Computed values

thortveitite-type scandium disilicate; r²SCAN0; magnetic moment: 0.00 μB per atom
VRe3C in P63/mmc; r²SCAN; magnetic moment: 0.00 μB per atom
Cs4NiO2Br3 in P-1, #2; r²SCAN+U (remark: the magnetic order is undecided); magnetic moment: 0.10 μB per atom
KCdCrF5 in Pmmm, #47; r²SCAN+U; magnetic moment: 0.00 μB per atom
Rb2NaTlF6 in Fm-3m, #225; PBE0; magnetic moment: 0.00 μB per atom
NaLiO in P213, #198; r²SCAN; magnetic moment: 0.00 μB per atom
RaSrSnO4 in C2/m, #12; r²SCAN; magnetic moment: 0.00 μB per atom
KClO4 (potassium perchlorate) in F-43m, #216; PBE; magnetic moment: 0.00 μB per atom
Na2CrO3 in C2/m, #12; r²SCAN+U; magnetic moment: 0.00 μB per atom
Li3Cu2O4 in C2/m; r²SCAN; magnetic moment: 0.00 μB per atom
ordered Na2Se0.5S0.5 in P4/mmm, #123; r²SCAN; magnetic moment: 0.00 μB per atom
cubic RbGeBr3 in Pm-3m; HSE06+D3; magnetic moment: 0.00 μB per atom
Ti3CoB2 in Amm2, #38; r²SCAN (remark: the magnetic order is undecided); magnetic moment: 0.00 μB per atom
BaMnZnAs2 in P4/nmm, #129; r²SCAN+rVV10; magnetic moment: 0.00 μB per atom
Rb2W3Mo3S6 in P-6; r²SCAN; magnetic moment: 0.00 μB per atom
Ca4MnTe5 in R-3m, #166; r²SCAN; magnetic moment: 0.00 μB per atom
Li2U4O13 in I4/mmm, #139; r²SCAN+U; magnetic moment: 0.00 μB per atom
Li11Sb2N7 in P1, #1; r²SCAN+rVV10; magnetic moment: 0.00 μB per atom
ThUTe2 in P4/mmm, #123; PBE; magnetic moment: 0.00 μB per atom
KHgAu(CN)3 in C2/m, #12; PBEsol; magnetic moment: 0.00 μB per atom
Ti4Si2O11 in P-1, #2; r²SCAN; magnetic moment: 0.12 μB per atom
AsCl2F in P21/m, #11; r²SCAN+D4; magnetic moment: 0.00 μB per atom
K2Cd(N3)4 in C2, #5; r²SCAN; magnetic moment: 0.00 μB per atom
LiVN2 in R3m; r²SCAN; magnetic moment: 0.04 μB per atom
Li2CrReO6 in R3, #146; r²SCAN+U; magnetic moment: 0.00 μB per atom
Mn2O3 in I4/m; r²SCAN; magnetic moment: 0.00 μB per atom
K3NiO2 in P42/mnm, #136; r²SCAN; magnetic moment: 0.17 μB per atom
Gd4Mg5Ag7 in P-43m, #215; PBE; magnetic moment: 1.86 μB per atom
BaLaAgCuO4 in P4mm, #99; r²SCAN; magnetic moment: 0.00 μB per atom
Mn5Pd14 in C2/m; PBE; magnetic moment: 0.00 μB per atom
TlCu3S2 in P63/mmc, #194; HSE06; magnetic moment: 0.00 μB per atom
NaRh6SiP3 in P-6m2, #187; r²SCAN; magnetic moment: 0.00 μB per atom